Calculated properties

molecular H2 interstitial defect in low-density a-InGaZnO4 (5.53 g/cc), averaged over sites neighbouring voids
functional: DD-PBE0
remark: a learned potential made the glass; not checked against measurements
lowest single-hop barrier (charge 0, H2 moves to another place): 0.60 eV
lowest single-hop barrier (charge 0, from H2 to one H on metal and a hydroxyl): 0.72 eV